crystal; space group; system; functional; remark; result
otherwise H-covered Si(110); -; reaction GeH4(g) → GeH3* + H* (dissociative adsorption) at two bonded surface atoms (bare Si and bare Si), 1.25 nm² cell; transition-state theory on r2SCAN+rVV10; this method missed its lab check on barriers; "base-10 logarithm of the per-site rate (s⁻¹, per free site) of barrier crossing from the gas at 1 Torr and 400 °C 1.9; base-10 logarithm of the per-site rate (s⁻¹, per free site) of barrier crossing from the gas at 1 Torr and 600 °C 2.2; base-10 logarithm of the per-site rate (s⁻¹, per free site) of barrier crossing from the gas at 1 Torr and 800 °C 2.4; base-10 logarithm of the per-site rate (s⁻¹, per free site) of barrier crossing from the gas at 1 Torr and 1000 °C 2.5; log10[k(400 °C)/s⁻¹], starting from the adsorbed state 9.0; log10[k(600 °C)/s⁻¹], starting from the adsorbed state 9.7"
a free-standing (101) film of 5 cation layers cut from tetragonal (P42/nmc) HfO2; -; indexed on a 3.6 × 3.6 × 5.2 Å cell, with 4 × (O replaced by 2 F) on each face per 45 Å² cell; r2SCAN+rVV10; "not checked against measurements; it may have no barrier to the lower form; only metastable; the k-mesh can miss a band edge"; "average ionization potential of the two surfaces 9.74 eV; E_vac − E_CBM averaged over both faces 4.45 eV; calculated energy band gap (counting any surface states) 5.29 eV"
gallium nitride (GaN); -; fluorine in an interstitial position next to fluorine in an interstitial position (F_i–F_i), charge -1, spin 1/2, about Cs symmetry, nucleus: F with 1 Ga at 1.92 Å, part of the defect, 2.28 Å from the atom with the most spin, mean of 2 alike; PBEsol on HSE06 geometries; in a test radical the isotropic part was over 25% off the all-electron value; "a_iso(¹⁹F) 112 MHz; axial component b of the fluorine-19 hyperfine interaction (A∥ = a_iso + 2b) 82.9 MHz"
aqueous [ZnBr(H2O)5]⁺ ion; -; six-coordinate octahedral, total spin 0; ωB97M-V/SMD//B3LYP-D4 with no outer waters; -; "WBI(Zn–Br) 0.25; minimum Zn–water Wiberg bond order 0.09; maximum Zn–OH₂ Wiberg bond index 0.10"
Lu-doped wurtzite Al0.75Sc0.25N with Lu on 4.17% of cation sites; -; zero stress, one Al34Sc12Lu2N48 special quasirandom structure (SQS); r2SCAN+rVV10; -; "density 3.749 g/cc; effective polar phonon frequency for E ⊥ c 615 cm⁻¹; effective polar phonon frequency along c 504 cm⁻¹"
Rh substituted at the Ti position in non-crystalline Ru50Ti50; -; mean of the per-site values; RPBE on r2SCAN geometries; "not checked against measurements; a learned potential made the glass; only 1 site gave a value; sites were chosen for an easy hop of the host's atom"; "Eb(solute–V_Ti), neighbouring pair, positive for attraction 0.03 eV; Em into a neighbouring V_Ti 0.96 eV"
clean Ru(0001) vs. amorphous TiO2 with 4.1 OH/nm²; -; "initial uptake of bis(ethylcyclopentadienyl)ruthenium after the inhibitor 3-hexyne (100 Pa; a layer with a one-molecule gap in each cell wherever it stays), partial pressure of the precursor: 10 Pa"; transition-state theory on optB88-vdW//r2SCAN+rVV10 (no better than guessing on published processes); "r2SCAN+rVV10 missed its lab check on sticking probabilities; first steps on ideal surfaces, not a film's selectivity; one patch of a glass that a learned potential made; this approach missed its lab check on selectivity; uptake on Ru(0001) is rough; uptake on TiO2 is rough"; "orders of magnitude by which uptake on Ru(0001) is faster than on TiO2 at 250 °C 3.9; orders of magnitude by which uptake on Ru(0001) is faster than on TiO2 at 350 °C 2.5"
the gas-phase reaction AlH2(OH) → AlH + H2O; -; -; r2SCAN-D4//PBE0-D3(BJ); not checked against measurements; reaction enthalpy change, ΔH_rxn (298 K) 274.9 kJ/mol
amorphous In-Zn-O with In:Zn = 1:3; -; "Zn atom (with a share of the trapped electrons; neighbours O at 1.94, 2.03 and 2.13 Å; nearest metal Zn at 2.40 Å; 3.83 Å from the defect) at an O vacancy holding one H (charge -1; as H on metal; the missing O was bonded to 2 In and 2 Zn; nearest metals Zn at 1.8 Å, In at 2.0 Å, In at 2.3 Å, Zn at 2.4 Å and Zn at 3.3 Å)"; r2SCAN meta-GGA; "not checked against measurements; a learned potential made the glass; it may ionize in a larger cell; metals trap two of the electrons, and in HSE06 such forms are almost never as stable as charge +1; without the cell's charged background, about 0.2 eV higher per unit of positive charge; with the core hole its sign may differ"; "initial-state chemical shift of the Zn 1s binding energy from its mean in the defect-free film 0.34 eV; initial-state chemical shift of the Zn 1s XPS binding energy from the same atom's defect-free value 0.31 eV"
H2* -> 2 H* on Si-terminated NiSi2(111); -; -; optB88-vdW//rev-vdW-DF2; the same calculation in rev-vdW-DF2 missed its lab check; "activation energy (Ea) relative to the adsorbed reactant state 0.83 eV; apparent activation energy relative to the gas-phase reactant 0.76 eV"
rhodium (Rh); Fm-3m; unsupported (110) film with a thickness of 0.67 nm, made, thickness: 5 atomic layers, adsorbate: N (ordered, top side only), coverage: 9.8 atoms/nm²; RPBE on rescaled r2SCAN geometries; functionals differ widely on its moments; Fermi-level DOS normalized per conductor atom 1.90 states/(eV atom)
SiO2 (amorphous, densified); -; one Xe atom, static structure, most stable location in one simulation box, center-to-nearest-atom distance in undisturbed glass: 2.41 Å, shortest contact: Xe···O 2.92 Å; r2SCAN+rVV10; the glass is a bond-switching model; "largest harmonic wavenumber of the guest species with the host immobilized 130 cm⁻¹; 2nd highest harmonic frequency of the guest (host atoms fixed) 80 cm⁻¹; 3rd highest harmonic normal-mode frequency of the gas species with the glass network fixed 70 cm⁻¹"
the gas-phase dissociative ionization e⁻ + SiCl3(NHMe) → SiCl2(NHMe) + Cl⁺ + 2 e⁻; -; -; CCSD(T)//ωB97X-D3(BJ); not checked against measurements; thermodynamic threshold (T = 0 K) 17.67 eV
reactant complex of the gas-phase abstraction Ir(EtCp)(chd) + OH → Ir(cyclo[C(CH2CH2)CHCHCHCH])(chd) + H2O; -; "doublet; chd: 1,3-cyclohexadiene"; ωB97X-D3(BJ); -; "entropy change from the isolated reactants at 298 K and 1 bar -135.7 J/(mol K); iridium–oxygen interatomic distance for the additional bond joining the reactants 2.07 angstrom; Ir-O MBO (additional reactant–reactant bond) 0.80; sum of Hirshfeld atomic charges Σq over the fragment from reactant 1 0.28 e; net spin population (α − β) on the first reactant moiety 0.90"
the gas-phase reaction BeEt2 → BeHEt + C2H4; -; -; ωB97M(2)//PBE0-D3(BJ); not checked against measurements; ΔH‡_298K for a single step 139.7 kJ/mol
one chlorine atom on suspended defect-free monolayer 1H-WS2; -; permeation TS; rev-vdW-DF2 on r2SCAN+rVV10 geometries; -; net spin magnetic moment μs 1 μB
pristine iridium (111) substrate; -; "C atom (bonded to 2 H and C, and to Ir of the surface; one of 2 alike) of intact adsorbed C2H4, adsorbed at an areal density of 0.98/nm²"; r2SCAN ΔSCF on r2SCAN+rVV10 geometries; not checked against measurements; "C 1s XPS chemical shift vs. C bonded to 2 H and C in C2H4 vapor with the adsorbate-free substrate's work function added -2.32 eV; initial-state part of the C 1s XPS chemical shift relative to carbon with 2 H and one C as bonded neighbors in C2H4 vapor (work function of the surface before adsorption added) 1.18 eV; C 1s binding-energy shift due to final-state screening (relative to C with bonds to 2 H and C in C2H4 vapour, after adding the adsorbate-free surface's work function) -3.50 eV"
a free-standing (100) film of 8 cation layers cut from polar orthorhombic (Pca21) Hf0.5Zr0.5O2; -; polar axis c, Hf and Zr in alternate planes, in-plane lattice relaxed, with areas as cut, bare, faces named by its polarization as cut; r2SCAN+rVV10; "this method missed its lab check; the film left that phase as it relaxed, and what it became depends on the search"; relative change in interlayer spacing from the bulk value for cation layers 7 and 8 (layer 1 at the positive face of the polarisation) -6.2 %
porous low-k organosilicate glass (SiCOH) with two methyl groups per three Si atoms (simulated as Si27C18O45H54); -; reaction Si-O + HCl → Si-Cl + H-O of one molecule with one Si-O bond, one site picked for a low-lying TS, d(Si–O) = 1.63 Å, ∠Si–O–Si = 144°, attacked Si bound to 3 O + 1 C, leaving O to 2 Si; r2SCAN+rVV10; the glass is a bond-switching model; "ZPVE contribution to the reactant-complex energy (w.r.t. the infinitely separated molecule and glass) 0.06 eV; zero-point vibrational energy correction to the reaction energy (isolated molecule and bare glass as reactants) 0.12 eV"
vapor-phase conversion of Hf(CH3O)4 and Al(CH3)3 into Hf(CH3O)3(CH3) and Al(CH3O)(CH3)2 by exchange of ligands; -; -; ωB97X-D3(BJ); -; "r_Hf–C (new bond in product 1) 2.24 angstrom; Mayer bond order (MBO) of the newly formed Hf–C bond in the first product 0.98; Hirshfeld atomic charge of hafnium in product 1 0.84 e; Al-O distance (new bond, second product) 1.70 angstrom; Al-O Mayer BO (bond formed, product 2) 1.14; Hirshfeld charge on Al in the second product 0.62 e"
gas-phase dissociative ionization e⁻ + AsH(NHMe)2 → AsH(NHMe)⁺ + NHMe + 2 e⁻; -; -; CCSD(T)//ωB97X-D3(BJ); not checked against measurements; thermodynamic threshold (T = 0 K) 9.59 eV
gas-phase dissociative ionization e⁻ + ZnMe2(thf) → ZnMe(thf) + CH3⁺ + 2 e⁻; -; thf: tetrahydrofuran; B2GP-PLYP-D3(BJ)//ωB97X-D3(BJ); not checked against measurements; thermodynamic threshold (T = 0 K) 12.91 eV
pristine (100) surface of TiN; -; "tricarbonyl(2,3-dimethylbutadiene)ruthenium adsorbed on a full inhibitor layer of aniline (bound by aniline → C6H6N* + ½ H2; 4.5 per nm²), surface cell area 1.78 nm²"; r2SCAN+rVV10; "not checked against measurements; its electronic state is in doubt"; energy of molecular adsorption, with negative values meaning bound -0.44 eV
β-Si3N4(0001) with 6.0 NH2 and 6.0 NH per nm²; -; "C atom (bonded to 2 H, C and Ga; one of 3 alike) of intact adsorbed GaEt3, coverage 0.67 per nm²"; r2SCAN+rVV10; -; "d_C-H 1.10 angstrom; bond length d(C-C) 1.53 angstrom; d_C-Ga 1.99 angstrom; vertical offset Δz from the highest non-H atom of the pre-adsorption surface 2.6 angstrom"